Relaxed structures from a DFT study of interstitial H in amorphous In-W-Zn oxide (In:W:Zn = 3:1:2)

They can include metastable forms and reference structures, such as a clean host or a free molecule. Learned potentials proposed many of the starting structures, and made any amorphous part.

A periodic cell (HIn30O95W10Zn20, charge +1), relaxed in r2SCAN:
156
Lattice="12.8307 0 0 0 12.8307 0 0 0 12.8307" pbc="T T T"
O 11.015 2.719 0.014
W 7.541 9.4 0.003
O 12.221 0.252 0.144
O 2.307 5.187 0.169
In 10.821 11.169 0.239
O 0.831 2.76 0.262
O 4.476 2.813 0.416
In 8.956 3.311 0.391
O 6.933 11.043 0.487
In 7.056 6.327 0.602
O 9.246 9.483 0.591
O 3.432 8.685 0.703
O 11.582 8.483 0.939
W 12.219 1.771 1.121
In 4.155 4.819 1.093
O 1.075 10.849 1.168
W 0.786 4.756 1.256
In 2.72 1.767 1.351
O 6.687 8.468 1.387
O 7.797 1.821 1.452
O 8.974 6.896 1.5
Zn 5.841 1.912 1.622
In 0.875 8.751 1.551
O 6.27 4.813 2.006
In 8.811 12.791 1.982
W 10.226 7.954 2.107
O 0.902 1.033 2.241
O 2.356 3.728 2.202
O 10.561 11.611 2.173
O 12.478 3.7 2.31
O 0.856 6.204 2.305
O 9.453 3.924 2.375
Zn 4.174 8.194 2.421
O 11.076 1.508 2.46
O 4.229 1.156 2.627
O 4.121 6.245 2.682
O 7.517 11.566 3.041
In 0.627 11.868 2.974
Zn 6.85 9.801 3.075
O 11.091 6.791 3.195
O 2.218 8.448 3.158
Zn 10.937 4.641 3.304
O 9.517 9.064 3.273
O 12.538 9.745 3.29
O 6.194 2.239 3.634
In 8.293 2.716 3.625
O 4.967 9.461 3.58
W 6.068 5.29 3.8
Zn 1.699 3.067 3.908
Zn 10.827 10.663 3.861
O 9.056 0.738 4.011
In 2.379 6.54 3.999
O 6.402 7.004 4.103
Zn 3.985 10.961 4.283
O 2.133 11.219 4.292
O 7.527 4.572 4.465
O 12.105 12.36 4.502
W 4.765 1.375 4.563
In 11.156 1.436 4.648
O 4.777 4.518 4.742
In 1.136 9.436 4.798
O 5.102 12.476 4.758
O 2.973 1.758 4.931
O 2.035 4.745 4.947
O 0.167 2.526 4.985
In 8.087 11.862 5.006
Zn 11.729 7.057 5.059
O 7.169 9.762 5.098
O 11.479 5.101 5.165
O 9.632 2.917 5.321
O 0.761 7.421 5.469
In 5.499 8.403 5.45
O 9.892 10.745 5.579
O 3.761 7.171 5.658
O 5.473 1.925 6.115
In 0.378 4.574 6.227
Zn 1.408 1.62 6.252
O 4.338 10.068 6.275
O 10.476 7.933 6.448
In 8.665 9.133 6.37
Zn 10.171 4.423 6.522
In 3.654 5.246 6.485
O 0.148 10.033 6.501
In 12.043 11.874 6.582
O 10.912 0.82 6.738
O 6.977 7.712 6.93
O 8.099 12.73 6.872
In 8.933 1.774 6.984
O 8.652 5.502 7
H 10.236 7.151 6.98
O 5.853 5.166 7.417
Zn 1.437 7.508 7.393
O 0.683 0.361 7.529
O 0.706 3.05 7.588
O 3.604 3.501 7.568
O 1.778 5.631 7.569
Zn 11.695 9.182 7.655
O 11.499 5.613 7.815
In 5.571 3.055 7.911
W 7.322 6.167 7.984
W 3.798 10.15 7.987
O 10.242 3.1 8.075
O 2.497 8.956 8.142
O 8.158 10.031 8.153
O 7.504 2.506 8.336
O 3.283 11.802 8.324
O 11.106 10.886 8.36
In 11.96 1.858 8.456
In 9.155 11.801 8.468
O 12.632 7.852 8.689
Zn 2.008 0.244 8.95
In 2.07 3.828 9.011
O 8.59 7.387 8.995
O 5.167 9.77 9.043
W 11.841 6.325 9.422
O 6.006 6.997 9.358
Zn 9.078 3.657 9.503
O 7.686 5.057 9.545
In 7.089 8.864 9.534
O 10.892 0.43 9.621
O 8.204 0.106 9.906
O 2.695 1.896 9.851
Zn 11.982 11.674 9.95
O 5.449 3.257 10.103
O 0.477 5.602 10.117
Zn 7.116 1.945 10.235
O 0.007 2.822 10.213
O 3.166 5.045 10.309
O 10.588 5.02 10.26
In 5.245 5.381 10.442
O 0.828 12.552 10.418
O 10.938 7.472 10.65
O 3.457 7.801 10.719
In 8.969 6.36 10.843
Zn 9.763 0.935 11.047
O 7.836 10.152 11.043
Zn 1.152 1.656 11.21
O 8.781 2.595 11.173
In 4.229 1.903 11.292
Zn 11.801 3.883 11.407
In 2.005 6.426 11.37
O 2.999 10.617 11.378
O 5.971 0.844 11.453
O 12.013 10.509 11.564
In 7.327 12.169 11.587
Zn 12.108 8.56 11.742
O 7.685 7.737 11.833
O 5.572 9.328 11.825
W 3.83 9.114 11.86
In 1.382 11.734 12.208
O 1.052 8.052 12.321
O 2.6 0.723 12.381
O 8.352 5.099 12.403
O 5.247 5.901 12.47
O 9.26 12.58 12.618
O 12.474 5.188 12.784

A periodic cell (HIn30O95W10Zn20, charge +1), relaxed in HSE06:
156
Lattice="12.8307 0 0 0 12.8307 0 0 0 12.8307" pbc="T T T"
O 11.039 2.724 0.017
O 12.226 0.262 0.174
O 2.328 5.217 0.197
In 10.794 11.213 0.24
O 0.851 2.746 0.262
O 4.501 2.812 0.411
In 8.973 3.305 0.394
O 6.964 11.046 0.419
In 7.062 6.313 0.584
O 9.239 9.468 0.564
O 3.433 8.708 0.704
O 11.569 8.462 0.966
W 12.231 1.778 1.129
In 4.168 4.821 1.088
O 1.117 10.89 1.177
W 0.817 4.734 1.27
In 2.744 1.77 1.352
O 7.789 1.832 1.447
O 6.698 8.493 1.37
O 8.947 6.892 1.513
In 0.85 8.814 1.541
Zn 5.843 1.935 1.665
O 6.248 4.824 2.004
In 8.737 12.779 1.958
W 10.206 7.939 2.106
O 0.936 1.035 2.237
O 2.37 3.715 2.191
O 10.475 11.616 2.16
O 12.492 3.677 2.297
O 9.467 3.885 2.38
O 0.852 6.134 2.351
Zn 4.121 8.182 2.432
O 11.13 1.5 2.478
O 4.235 1.188 2.647
O 4.109 6.231 2.696
O 7.441 11.588 3.035
In 0.659 11.899 2.997
O 2.159 8.424 3.14
Zn 6.79 9.81 3.059
O 11.063 6.785 3.2
Zn 10.952 4.636 3.29
O 9.528 9.056 3.259
O 12.543 9.813 3.26
In 8.301 2.701 3.634
O 4.922 9.437 3.593
O 6.213 2.2 3.686
W 6.054 5.291 3.796
Zn 1.683 3.056 3.899
Zn 10.824 10.705 3.857
O 9.058 0.725 3.975
In 2.363 6.538 4.007
O 6.397 6.992 4.106
Zn 3.974 10.944 4.318
O 2.119 11.194 4.312
O 7.514 4.567 4.421
O 12.109 12.363 4.516
W 4.756 1.376 4.585
In 11.14 1.421 4.663
O 4.786 4.518 4.751
In 1.089 9.435 4.783
O 5.059 12.484 4.78
O 2.965 1.764 4.921
O 2.027 4.74 4.94
O 0.15 2.513 4.985
In 8.082 11.855 4.971
Zn 11.701 7.039 5.074
O 7.131 9.741 5.07
O 11.483 5.084 5.176
O 9.609 2.878 5.341
In 5.487 8.374 5.45
O 0.736 7.441 5.459
O 3.754 7.144 5.647
O 9.829 10.718 5.551
O 5.407 1.917 6.149
Zn 1.417 1.629 6.245
In 0.381 4.565 6.215
In 8.621 9.091 6.303
O 4.347 10.034 6.298
O 10.441 7.938 6.439
Zn 10.156 4.411 6.515
In 3.624 5.237 6.479
O 0.105 10.05 6.479
In 12.113 11.923 6.611
O 10.93 0.819 6.763
O 8.102 12.728 6.826
O 8.642 5.522 6.945
O 6.959 7.685 6.938
In 8.942 1.757 7.021
H 10.206 7.167 6.981
O 5.876 5.148 7.416
Zn 1.386 7.507 7.399
O 0.733 0.373 7.544
O 1.743 5.63 7.549
O 0.718 3.055 7.568
O 3.604 3.549 7.616
Zn 11.633 9.236 7.635
O 11.452 5.635 7.846
In 5.56 3.065 7.929
W 7.337 6.129 7.979
W 3.801 10.116 7.997
O 10.255 3.093 8.074
O 2.487 8.948 8.139
O 8.134 9.973 8.094
O 7.475 2.464 8.32
O 3.306 11.763 8.331
O 11.098 10.964 8.364
In 9.113 11.721 8.37
In 12.001 1.903 8.461
O 12.568 7.893 8.663
Zn 2.054 0.23 8.973
In 2.044 3.821 9.04
O 8.583 7.369 8.995
O 5.154 9.715 9.052
W 11.81 6.373 9.422
O 6.025 6.941 9.377
Zn 9.171 3.659 9.547
O 7.77 5.031 9.486
In 7.088 8.825 9.496
O 11.095 0.577 9.756
O 8.35 0.058 9.859
O 2.746 1.886 9.86
Zn 11.99 11.72 9.997
O 5.449 3.301 10.117
O 0.457 5.71 10.112
Zn 7.145 1.97 10.211
O 0.146 2.931 10.19
O 10.615 5.031 10.301
O 3.103 5.067 10.328
In 5.157 5.4 10.448
O 0.893 12.538 10.463
O 10.905 7.489 10.648
In 8.958 6.346 10.837
O 3.434 7.794 10.756
Zn 9.801 0.943 11.049
O 7.806 10.116 10.999
Zn 1.187 1.658 11.201
O 8.783 2.587 11.179
O 5.992 0.784 11.291
In 4.278 1.896 11.289
Zn 11.869 3.899 11.416
In 1.962 6.445 11.412
O 3.045 10.619 11.391
In 7.371 12.144 11.498
O 11.938 10.518 11.572
O 7.696 7.722 11.839
Zn 12.066 8.583 11.762
O 5.576 9.29 11.841
W 3.844 9.109 11.87
In 1.478 11.768 12.242
O 1.018 8.076 12.347
O 2.666 0.732 12.397
O 8.367 5.089 12.406
O 5.255 5.892 12.472
O 9.236 12.594 12.607
O 12.529 5.194 12.798
W 7.543 9.391 12.813

A periodic cell (HIn30O95W10Zn20, charge +1), relaxed in r2SCAN:
156
Lattice="12.8307 0 0 0 12.8307 0 0 0 12.8307" pbc="T T T"
W 7.587 9.391 0
O 12.221 0.267 0.138
O 2.314 5.178 0.143
O 0.83 2.768 0.24
In 10.839 11.215 0.237
O 4.488 2.793 0.41
In 8.948 3.272 0.404
O 6.987 11.041 0.459
O 9.284 9.474 0.592
In 7.041 6.328 0.66
O 3.507 8.733 0.691
O 11.607 8.445 0.955
W 12.218 1.789 1.11
In 4.155 4.807 1.087
W 0.792 4.772 1.24
O 1.044 10.856 1.151
In 2.723 1.773 1.355
O 6.706 8.487 1.387
O 7.777 1.809 1.46
O 8.969 6.898 1.537
Zn 5.833 1.915 1.643
In 0.873 8.763 1.579
O 6.248 4.788 2.023
In 8.788 12.785 1.979
W 10.244 7.938 2.132
O 0.899 1.046 2.228
O 2.358 3.733 2.19
O 10.546 11.621 2.174
O 12.479 3.713 2.286
O 0.875 6.213 2.29
O 11.079 1.523 2.45
O 9.456 3.9 2.387
Zn 4.16 8.181 2.425
O 4.228 1.147 2.63
O 4.103 6.238 2.681
O 7.484 11.57 3.033
In 0.614 11.884 2.972
Zn 6.842 9.794 3.06
O 11.107 6.774 3.205
O 2.219 8.46 3.164
Zn 10.934 4.649 3.307
O 9.547 9.06 3.296
O 12.534 9.783 3.284
In 8.283 2.717 3.645
O 4.954 9.472 3.561
O 6.179 2.257 3.654
W 6.061 5.29 3.812
Zn 1.693 3.075 3.897
Zn 10.82 10.691 3.879
O 9.046 0.74 4.002
In 2.36 6.553 4.017
O 6.386 7.015 4.066
Zn 3.965 10.966 4.259
O 2.119 11.225 4.273
O 7.536 4.598 4.471
O 12.104 12.384 4.511
W 4.757 1.367 4.569
In 11.141 1.448 4.649
O 4.787 4.539 4.788
In 1.106 9.445 4.805
O 5.097 12.466 4.755
O 2.967 1.758 4.92
O 2.043 4.744 4.943
O 0.161 2.533 4.969
In 8.057 11.856 4.998
O 7.177 9.73 5.08
O 11.449 5.083 5.174
Zn 11.601 7.069 5.171
O 9.608 2.908 5.346
In 5.479 8.418 5.419
O 0.73 7.422 5.455
O 9.869 10.818 5.578
O 3.754 7.178 5.659
O 5.454 1.903 6.129
Zn 1.417 1.642 6.248
In 0.381 4.585 6.203
In 8.739 9.036 6.246
O 4.296 10.059 6.255
O 10.487 7.995 6.391
Zn 10.138 4.441 6.519
In 3.645 5.261 6.518
O 0.202 10.09 6.535
In 12.066 11.917 6.601
O 10.912 0.854 6.758
O 6.946 7.63 6.855
O 8.04 12.737 6.857
In 8.936 1.755 7.008
O 8.581 5.367 7.136
Zn 1.409 7.532 7.353
Zn 11.562 9.206 7.44
O 0.691 0.39 7.53
O 5.796 5.144 7.516
O 0.718 3.06 7.564
O 3.564 3.479 7.55
O 1.776 5.659 7.575
O 11.705 5.436 7.817
In 5.525 3.026 7.923
W 7.267 6.203 7.988
W 3.766 10.141 7.97
O 10.2 3.131 8.127
O 8.137 9.915 8.065
O 2.471 8.942 8.16
O 7.471 2.47 8.34
O 3.256 11.792 8.304
O 11.076 10.913 8.355
In 9.087 11.697 8.367
In 11.968 1.933 8.456
O 12.468 7.91 8.639
Zn 2.006 0.252 8.946
In 2.065 3.829 9.023
O 8.549 7.332 9.036
O 5.153 9.786 9.013
W 11.839 6.329 9.322
Zn 8.893 3.617 9.446
O 5.983 7.024 9.361
In 7.058 8.876 9.535
O 11.047 0.552 9.714
O 7.544 5.023 9.66
O 8.3 0.061 9.857
O 2.689 1.887 9.857
Zn 11.98 11.707 9.934
O 5.416 3.176 10.108
O 0.47 5.774 10.128
H 10.462 8.47 10.127
Zn 7.084 1.877 10.228
O 0.089 2.967 10.192
O 3.203 5.077 10.271
O 10.618 5.222 10.32
In 5.313 5.315 10.442
O 0.848 12.558 10.432
O 10.815 7.714 10.624
O 3.479 7.866 10.713
In 8.839 6.269 10.868
Zn 9.793 0.971 11.024
O 7.94 10.109 11.018
Zn 1.134 1.676 11.191
O 8.733 2.585 11.167
In 4.227 1.832 11.301
O 5.957 0.726 11.369
Zn 11.822 3.929 11.412
In 2.081 6.454 11.363
O 3.05 10.668 11.386
O 11.966 10.511 11.536
In 7.401 12.136 11.543
Zn 12.18 8.6 11.816
W 3.891 9.166 11.849
O 5.639 9.368 11.763
O 7.68 7.709 11.87
In 1.413 11.754 12.213
O 1.091 8.051 12.348
O 2.61 0.727 12.393
O 8.326 5.069 12.48
O 5.258 5.887 12.467
O 9.273 12.611 12.611
O 11.015 2.738 12.814
O 12.476 5.227 12.777

A periodic cell (HIn30O95W10Zn20, charge +1), relaxed in HSE06:
156
Lattice="12.8307 0 0 0 12.8307 0 0 0 12.8307" pbc="T T T"
O 12.211 0.278 0.162
O 0.837 2.754 0.24
O 2.327 5.196 0.161
In 10.806 11.252 0.23
O 4.499 2.799 0.409
In 8.958 3.262 0.407
O 6.993 11.026 0.412
In 7.057 6.309 0.643
O 9.268 9.458 0.579
O 3.513 8.737 0.687
O 11.596 8.432 0.977
W 12.223 1.793 1.118
In 4.165 4.815 1.075
O 1.078 10.889 1.15
W 0.811 4.75 1.248
In 2.74 1.781 1.362
O 6.711 8.493 1.373
O 7.77 1.815 1.451
O 8.948 6.896 1.556
In 0.856 8.814 1.566
Zn 5.832 1.934 1.668
O 6.232 4.802 2.02
In 8.73 12.779 1.962
W 10.229 7.926 2.131
O 0.924 1.042 2.217
O 2.362 3.723 2.182
O 10.474 11.628 2.153
O 12.489 3.695 2.277
O 0.873 6.153 2.319
O 9.463 3.866 2.393
Zn 4.124 8.173 2.433
O 11.127 1.515 2.469
O 4.23 1.178 2.649
O 4.094 6.224 2.688
O 7.43 11.589 3.033
In 0.646 11.908 2.986
O 2.173 8.437 3.143
Zn 6.805 9.802 3.054
O 11.087 6.77 3.204
Zn 10.943 4.646 3.298
O 9.563 9.053 3.284
O 12.545 9.839 3.256
O 4.927 9.453 3.574
O 6.193 2.236 3.686
In 8.287 2.709 3.651
W 6.048 5.293 3.806
Zn 1.68 3.078 3.9
Zn 10.822 10.73 3.862
O 9.046 0.737 3.974
In 2.348 6.552 4.021
O 6.378 7.003 4.072
Zn 3.967 10.961 4.282
O 2.117 11.2 4.275
O 7.52 4.596 4.439
O 12.114 12.39 4.518
W 4.752 1.378 4.585
In 11.136 1.438 4.66
O 4.792 4.54 4.79
In 1.075 9.447 4.787
O 5.064 12.486 4.771
O 2.97 1.772 4.921
O 2.029 4.751 4.946
O 0.151 2.527 4.978
In 8.061 11.86 4.972
O 7.161 9.711 5.065
O 11.454 5.074 5.185
Zn 11.589 7.058 5.18
O 9.592 2.879 5.357
O 0.723 7.444 5.449
In 5.475 8.4 5.418
O 9.83 10.812 5.546
O 3.755 7.159 5.648
O 5.421 1.905 6.148
In 0.38 4.583 6.213
In 8.725 9.03 6.202
Zn 1.419 1.654 6.253
O 4.322 10.045 6.278
O 10.474 8.023 6.369
Zn 10.126 4.429 6.51
In 3.629 5.254 6.508
O 0.182 10.107 6.509
In 12.113 11.949 6.617
O 10.929 0.857 6.771
O 8.055 12.737 6.826
O 6.929 7.61 6.863
In 8.947 1.742 7.025
O 8.57 5.372 7.125
Zn 1.401 7.532 7.351
Zn 11.543 9.238 7.427
O 0.719 0.4 7.547
O 5.808 5.137 7.524
O 0.726 3.069 7.568
O 3.576 3.508 7.578
O 1.768 5.66 7.562
O 11.704 5.443 7.835
In 5.532 3.036 7.93
W 7.268 6.192 7.987
O 8.136 9.884 8.031
W 3.78 10.132 7.978
O 10.203 3.122 8.124
O 2.48 8.95 8.15
O 7.467 2.449 8.337
O 11.076 10.964 8.341
In 9.072 11.658 8.31
O 3.276 11.774 8.309
In 11.983 1.962 8.463
O 12.428 7.92 8.624
Zn 2.027 0.238 8.97
In 2.071 3.826 9.037
O 8.538 7.318 9.037
O 5.152 9.769 9.023
W 11.829 6.346 9.322
Zn 8.898 3.61 9.445
O 5.987 7.006 9.366
In 7.062 8.857 9.504
O 7.557 5.017 9.648
O 8.371 0.017 9.829
O 11.16 0.631 9.798
O 2.707 1.885 9.877
Zn 11.979 11.729 9.964
O 5.412 3.193 10.11
O 0.459 5.837 10.133
H 10.457 8.47 10.135
Zn 7.087 1.885 10.226
O 0.138 3.016 10.186
O 3.178 5.095 10.282
O 10.626 5.235 10.325
In 5.279 5.323 10.433
O 0.887 12.534 10.475
O 10.809 7.711 10.616
O 3.444 7.873 10.733
In 8.833 6.251 10.86
Zn 9.795 0.967 11.011
O 7.908 10.081 10.994
Zn 1.135 1.677 11.184
O 8.729 2.577 11.166
O 5.958 0.684 11.283
In 4.253 1.83 11.303
Zn 11.847 3.936 11.42
In 2.056 6.462 11.388
O 3.109 10.677 11.409
O 11.864 10.502 11.527
In 7.412 12.111 11.489
Zn 12.151 8.615 11.832
O 5.643 9.309 11.774
O 7.704 7.691 11.878
W 3.904 9.156 11.856
In 1.513 11.786 12.244
O 2.664 0.74 12.411
O 1.068 8.064 12.368
O 8.358 5.061 12.487
O 5.281 5.866 12.459
O 9.238 12.618 12.599
O 11.024 2.741 12.829
O 12.511 5.22 12.79
W 7.583 9.373 12.818

A periodic cell (HIn30O95W10Zn20, charge -1), relaxed in r2SCAN:
156
Lattice="12.8307 0 0 0 12.8307 0 0 0 12.8307" pbc="T T T"
O 2.266 5.19 0.048
O 12.265 0.228 0.088
O 0.864 2.722 0.199
In 10.883 11.239 0.215
O 4.468 2.749 0.382
In 8.977 3.237 0.372
O 7.283 11.172 0.469
In 7.036 6.274 0.617
O 9.277 9.347 0.592
O 3.52 9.172 0.886
In 4.099 4.772 1.05
O 11.551 8.403 0.972
W 12.234 1.743 1.092
W 0.777 4.729 1.138
O 0.99 10.883 1.18
In 2.717 1.732 1.333
O 7.752 1.777 1.398
O 6.651 8.589 1.363
Zn 5.821 1.924 1.631
O 8.8 6.898 1.626
In 0.804 8.792 1.613
In 8.649 12.688 1.868
O 6.223 4.743 2.009
W 10.168 7.896 2.11
O 10.39 11.531 2.131
O 0.916 0.979 2.195
O 12.505 3.622 2.24
O 2.362 3.713 2.161
O 0.837 6.112 2.255
O 11.099 1.431 2.407
O 9.481 3.817 2.368
Zn 4.069 8.176 2.459
O 4.232 1.132 2.618
O 4.032 6.236 2.6
Zn 6.74 9.809 3.028
O 7.295 11.616 3.034
O 11.033 6.668 3.112
In 0.689 11.846 3.051
O 2.157 8.396 3.175
Zn 10.976 4.547 3.299
O 9.598 9.012 3.342
O 12.54 9.764 3.323
O 6.162 2.305 3.618
In 8.279 2.666 3.623
O 4.89 9.448 3.604
Zn 1.503 3.14 3.846
W 6.082 5.243 3.79
O 9.024 0.681 3.909
Zn 10.816 10.692 3.875
In 2.306 6.463 3.967
O 6.372 6.979 3.989
Zn 3.963 10.953 4.35
O 2.106 11.11 4.389
O 7.561 4.58 4.465
O 12.068 12.29 4.502
W 4.726 1.41 4.557
In 11.08 1.352 4.635
O 0.105 2.327 4.841
O 4.778 4.553 4.773
O 5.029 12.508 4.787
O 2.974 1.824 4.903
In 1.074 9.274 4.87
In 8.002 11.853 4.95
O 1.997 4.705 5.01
Zn 11.479 7.045 5.045
O 7.177 9.674 5.001
O 11.436 5.031 5.154
O 9.576 2.838 5.337
O 0.602 7.205 5.278
In 5.495 8.367 5.401
O 3.765 7.173 5.583
O 9.787 10.83 5.555
O 5.469 1.964 6.098
Zn 1.399 1.882 6.23
In 8.74 9.009 6.165
In 0.387 5.099 6.334
O 10.504 8.023 6.325
O 4.58 10.151 6.311
Zn 10.182 4.397 6.525
In 3.653 5.3 6.518
O 0.212 10.051 6.552
In 12.199 11.932 6.613
O 10.878 0.762 6.771
O 6.989 7.569 6.8
O 7.968 12.749 6.799
In 8.889 1.749 7.03
O 8.553 5.268 7.132
O 0.743 0.524 7.496
O 0.635 3.297 7.464
O 3.509 3.495 7.532
O 5.757 5.148 7.542
Zn 11.595 9.146 7.47
O 1.889 5.845 7.681
O 11.533 5.569 7.819
In 5.477 3.029 7.924
W 7.286 6.167 7.986
O 8.156 9.903 7.982
W 3.989 10.364 7.988
O 10.187 3.078 8.096
O 2.637 9.245 8.107
In 9.16 11.675 8.183
O 3.5 12.049 8.228
O 7.442 2.511 8.341
O 11.141 10.927 8.312
In 11.996 1.979 8.382
Zn 1.677 7.584 8.394
O 12.448 7.912 8.747
Zn 2.052 0.278 8.904
In 2.024 3.853 9.035
O 8.571 7.292 8.994
O 5.287 9.95 9.123
O 5.969 7.088 9.295
W 11.723 6.356 9.43
Zn 8.966 3.698 9.477
In 7.143 8.867 9.48
O 8.426 0.032 9.723
O 11.204 0.613 9.742
O 7.512 5.065 9.69
O 2.702 1.908 9.85
Zn 11.997 11.697 9.922
H 1.721 7.87 9.996
O 0.15 2.946 10.143
O 5.391 3.185 10.102
Zn 7.078 1.956 10.214
O 10.481 4.989 10.222
O 3.202 5.135 10.219
O 0.344 5.67 10.158
In 5.295 5.368 10.397
O 0.909 12.515 10.369
O 10.846 7.432 10.778
Zn 9.84 0.986 10.934
In 8.91 6.339 10.898
O 7.967 10.082 10.994
O 8.725 2.562 11.149
Zn 1.139 1.616 11.159
O 2.878 10.51 11.219
O 5.99 0.681 11.253
In 4.24 1.788 11.279
Zn 11.787 3.879 11.319
In 2.068 6.578 11.272
O 3.9 7.718 11.26
In 7.483 12.127 11.396
O 12.044 10.493 11.548
Zn 12.118 8.514 11.794
O 7.558 7.725 11.855
O 5.633 9.814 11.921
W 3.945 9.312 12.009
In 1.359 11.681 12.181
O 2.637 0.643 12.373
O 8.434 5.089 12.491
O 5.326 5.697 12.459
O 1.066 8.072 12.469
O 9.35 12.63 12.502
O 11.039 2.675 12.773
O 12.381 5.153 12.757
W 7.588 9.429 12.827

A periodic cell (HIn30O95W10Zn20, charge -1), relaxed in HSE06:
156
Lattice="12.8307 0 0 0 12.8307 0 0 0 12.8307" pbc="T T T"
W 7.577 9.41 0.001
O 12.274 0.249 0.091
O 2.275 5.202 0.057
O 0.875 2.718 0.196
In 10.88 11.302 0.2
O 4.47 2.754 0.377
In 8.992 3.218 0.373
O 7.295 11.16 0.448
In 7.058 6.224 0.595
O 9.247 9.306 0.606
O 3.53 9.219 0.907
In 4.103 4.781 1.042
O 11.525 8.368 0.987
W 12.244 1.754 1.097
W 0.796 4.711 1.14
O 0.995 10.905 1.169
In 2.731 1.735 1.332
O 7.749 1.773 1.383
O 6.63 8.623 1.36
Zn 5.822 1.939 1.644
In 0.776 8.824 1.597
O 8.746 6.897 1.668
In 8.615 12.684 1.856
O 6.205 4.75 2.012
O 2.367 3.704 2.147
W 10.135 7.879 2.106
O 10.348 11.534 2.1
O 0.935 0.976 2.179
O 12.513 3.604 2.226
O 0.836 6.059 2.273
O 11.138 1.42 2.411
O 9.484 3.782 2.37
Zn 4.043 8.179 2.469
O 4.233 1.162 2.629
O 4.02 6.231 2.602
Zn 6.711 9.826 3.039
O 7.282 11.632 3.047
In 0.699 11.862 3.047
O 10.996 6.655 3.106
O 2.117 8.382 3.148
Zn 10.981 4.549 3.286
O 9.614 9 3.333
O 12.543 9.798 3.293
O 6.179 2.277 3.64
In 8.283 2.658 3.63
O 4.873 9.435 3.628
W 6.075 5.247 3.788
Zn 10.818 10.713 3.845
O 9.037 0.684 3.888
Zn 1.514 3.148 3.851
In 2.294 6.473 3.971
O 6.363 6.969 4.003
O 7.549 4.58 4.44
Zn 3.951 10.947 4.363
O 2.094 11.092 4.365
O 12.077 12.298 4.498
W 4.722 1.419 4.565
In 11.083 1.35 4.638
O 0.103 2.322 4.831
O 4.787 4.552 4.773
In 1.042 9.28 4.841
O 4.987 12.524 4.793
O 2.979 1.842 4.899
In 8.031 11.862 4.935
O 1.99 4.721 5.012
Zn 11.472 7.034 5.043
O 7.173 9.66 5.004
O 11.444 5.024 5.163
O 9.562 2.82 5.344
O 0.595 7.223 5.263
In 5.494 8.359 5.406
O 9.778 10.824 5.523
O 3.773 7.156 5.577
O 5.445 1.959 6.107
In 8.74 9.014 6.146
Zn 1.379 1.873 6.223
In 0.387 5.093 6.341
O 10.498 8.042 6.309
O 4.571 10.136 6.325
Zn 10.17 4.394 6.518
In 3.643 5.296 6.507
O 0.206 10.066 6.525
In 12.211 11.946 6.609
O 10.901 0.775 6.763
O 6.972 7.562 6.82
O 8.009 12.744 6.783
In 8.906 1.741 7.043
O 8.543 5.284 7.137
O 0.751 0.52 7.502
O 0.646 3.297 7.466
O 3.532 3.522 7.55
Zn 11.601 9.157 7.458
O 5.768 5.149 7.558
O 1.885 5.845 7.668
O 11.54 5.577 7.83
In 5.494 3.038 7.921
W 7.282 6.168 7.996
O 8.172 9.883 7.969
W 3.997 10.357 7.997
O 10.194 3.074 8.09
O 2.658 9.241 8.137
In 9.157 11.649 8.17
O 3.508 12.031 8.239
O 7.442 2.489 8.337
O 11.145 10.953 8.296
In 12.007 1.992 8.383
Zn 1.681 7.575 8.406
O 12.439 7.914 8.748
Zn 2.062 0.274 8.915
In 2.041 3.848 9.035
O 8.557 7.288 9.004
O 5.304 9.95 9.11
O 5.974 7.079 9.313
W 11.725 6.365 9.43
Zn 8.979 3.703 9.476
In 7.149 8.863 9.464
O 7.52 5.064 9.69
O 8.454 12.812 9.718
O 11.241 0.647 9.758
O 2.716 1.908 9.865
Zn 11.998 11.712 9.928
H 1.719 7.877 10.017
O 0.172 2.967 10.131
O 5.385 3.191 10.097
Zn 7.073 1.978 10.225
O 10.491 4.998 10.218
O 3.187 5.151 10.218
O 0.334 5.696 10.165
In 5.277 5.366 10.39
O 0.924 12.513 10.392
O 10.837 7.427 10.763
Zn 9.828 0.976 10.908
In 8.911 6.332 10.892
O 7.937 10.059 10.993
O 8.729 2.561 11.144
O 5.997 0.667 11.221
Zn 1.14 1.625 11.154
O 2.887 10.507 11.24
In 4.257 1.784 11.282
Zn 11.805 3.888 11.318
In 2.053 6.585 11.287
O 3.879 7.713 11.329
In 7.483 12.108 11.38
O 11.989 10.501 11.549
Zn 12.086 8.533 11.804
O 7.569 7.704 11.881
O 5.623 9.799 11.928
W 3.943 9.316 12.035
In 1.405 11.712 12.197
O 2.672 0.646 12.384
O 5.351 5.661 12.448
O 8.488 5.08 12.497
O 1.04 8.078 12.48
O 9.332 12.643 12.492
O 11.052 2.678 12.786
O 12.412 5.144 12.767
